{"formula": "Ga4AgCuPt2", "sg": "#6", "xc": "MACE-MPA-0 (machine-learned potential)", "formation energy from the elements [eV/atom]": -0.3}
{"formula": "CdAgKS2", "sg": "#13", "xc": "MS2", "remark": "doubtful: it includes the strain energy of another functional's geometry", "formation energy from the elements [eV/atom]": -0.7}
{"formula": "MnLiO4", "sg": "#63", "xc": "PBEsol", "formation energy from the elements [eV/atom]": -1.5}
{"formula": "TaMo2Te6", "sg": "C2/m", "xc": "r2SCAN+rVV10", "formation energy from the elements [eV/atom]": -0.3}
{"formula": "GaB4N3P2", "sg": "R3m", "xc": "PET-MAD-S 1.6 (machine-learned potential)", "formation energy from the elements [eV/atom]": -0.4}
{"formula": "LaBaO", "sg": "#129", "xc": "HSE06", "remark": "doubtful: it includes the strain energy of another functional's geometry", "formation energy from the elements [eV/atom]": -2.0}
{"formula": "Ta5Nb5Mn2", "sg": "Pmm2", "case": "Pmm2 order with 52% unlike pairs", "xc": "OFR2", "remark": "doubtful: it includes the strain energy of another functional's geometry", "formation energy from the elements [eV/atom]": 0.0}
{"formula": "Sn3S5Te", "sg": "#156", "xc": "rev-vdW-DF2", "formation energy from the elements [eV/atom]": -0.4}
{"formula": "CrB-type YGe", "sg": "#63", "xc": "LDA", "formation energy from the elements [eV/atom]": -1.0}
{"formula": "Mg3Cd2Se5", "sg": "#119", "xc": "LDA", "remark": "doubtful: it includes the strain energy of another functional's geometry", "formation energy from the elements [eV/atom]": -0.9}
{"formula": "BiLa2Te", "sg": "#67", "xc": "HSE06", "remark": "doubtful: it includes the strain energy of another functional's geometry", "formation energy from the elements [eV/atom]": -1.6}
{"formula": "Sn2TaZrO6", "sg": "R3m", "xc": "HSE06", "remark": "doubtful: it includes the strain energy of another functional's geometry", "formation energy from the elements [eV/atom]": -2.2}